[optB86b-vdW on r2SCAN geometries] IrAl [Pm-3m, no. 221], Nb incorporated on the Ir sublattice (remark: not checked against measurements): dissolution energy of Nb with elemental bulk Nb and Ir as reference states = 2.08 eV
[DD-PBE0 on r2SCAN geometries] interstitially incorporated Ga in amorphous La2Si2O7, q = +2 e, Fermi level in mid-gap, arithmetic mean over the global-minimum sites of the cells (remark: not checked against measurements; a learned potential made the glass): dissolution energy with respect to a free Ga atom = -2.49 eV
[PBE0-D3(BJ) on r2SCAN+rVV10 geometries] amorphous Nb2O5, one H2O molecule, at one cell's lowest site, centred 2.4 Å from the nearest atom of the undisturbed glass, closest contact H to O 1.64 Å (remark: not checked against measurements; a learned potential made the glass; for the intact gas, which may also react with the glass): binding energy of the dissolved species in the host (free gas as zero, negative if bound) = -1.44 eV
[PBEsol on r2SCAN geometries] one excess Sn atom in amorphous carbon hydrogenated to 36 at.% H, charge state 0, averaged over the lowest-energy site in each cell (remark: not checked against measurements; the glass is a bond-switching model): formation energy in the Sn-rich limit (bulk Sn reference) = 1.26 eV, dissolution energy with respect to a free Sn atom = -2.30 eV
[RPBE on rescaled r2SCAN geometries] NbSi2 [P6222, no. 180], B trapped at a vacancy of Nb, B coordinated by 4 Si, vacancy formation energy included, B from B2H6 releasing H2, removed Nb referenced to elemental Nb (remark: not checked against measurements): E_sol (no ZPE) = 4.22 eV, zero-point-corrected dissolution energy (zero-point term from r²SCAN) = 3.90 eV
[RPBE on r2SCAN geometries] Ti2AlN [P63/mmc, no. 194], Ir incorporated on the N sublattice (remark: not checked against measurements): dissolution energy of Ir with bulk Ir and N2 as reference states = 6.65 eV
[optB86b-vdW on r2SCAN geometries] NiSi [Pnma, no. 62], Nb incorporated on the Ni sublattice, element-rich limits at μi = μi(pure element) or where a vacancy formation energy reaches zero, other compounds neglected (remark: not checked against measurements): dissolution energy of Nb from bulk Nb (Ni-rich) = 1.82 eV, dissolution energy of Nb from bulk Nb (Si-rich) = 0.84 eV
[optB86b-vdW on r2SCAN geometries] Nb [Im-3m], Li on Nb's site (remark: not checked against measurements): Li defect formation energy (reference: elemental bulk Li) = 1.36 eV